- Cd₃HgZnS₅ [P1], neutral Cd monovacancy (V_Cd) (site 3 of 3), 30-atom cell, μ_i = μ_i(pure element): mBEEF (remark: doubtful: it includes the strain energy of another functional's geometry) formation energy E_f 4.3 eV
- NbNi₂Te₂Se [P2₁/m], ultrathin sheet, N = 2 layers: DFT-PBEsol WF 4.6 eV
- YRhAu₂ [P4/mmm], neutral Ar interstitial (Arᵢ), 32-atom simulation cell: DFT-r2SCAN density of states N(E) averaged over approximately E_F ± 0.4 eV 0.363 states/eV per atom
- Cu2HgSnTe4 [I-42m], Mo substituting for Sn, 1 in 4: DFT (LDA) (remark: doubtful: it includes the strain energy of another functional's geometry) ΔE_sub 1.9 eV
- L12 TaCo3 [Pm-3m], Re substituting for Ta, 1 in 8: DFT-r2SCAN lattice parameter a 3.594 Å, average bond length at the dopant site (12 nearest neighbors) 2.496 Å, change in cell volume per atom -0.720 %
- Ga₅AlN₂As₄ [Cm], S incorporated on the N sublattice (S_N) (site 1 of 2), 1 out of 6: DFT-r2SCAN density of states N(E) averaged over approximately E_F ± 0.4 eV 0.107 states/eV per atom
- Pd₁₃Si₂ [P1̄]: DFT-PBEsol (remark: without LO-TO splitting) maximum zone-center phonon frequency (no LO-TO splitting) 359 cm-1
- LaMn₂GeSi [I4mm]: DFT-PBEsol compression modulus 115 GPa
- InGa4PSb4 [R3m]: DFT-PBEsol (remark: doubtful: it relaxed to a cell whose proportions differ from the given one's by over 8%) density of states N(E) averaged over approximately E_F ± 0.4 eV 0.080 states/eV per atom
- InSbS₃ [C2/m]: SevenNet-l3i5+D3(BJ) (machine-learned potential) formation energy from the elements -0.5 eV atom⁻¹
- InGa₃Se₄, ultrathin sheet: DFT (LDA) (remark: doubtful) electron affinity 4.3 eV
- Ga₆Sn [P4/nbm]: SCAN+rVV10 (remark: doubtful: it includes the strain energy of another functional's geometry) formation energy from the elements 0.1 eV atom⁻¹